At the PBEsol level, Si: silicon with 3 B added and 2 Si removed, in charge state −1, structure 6e489c shows an energy from the start of -0.02 eV.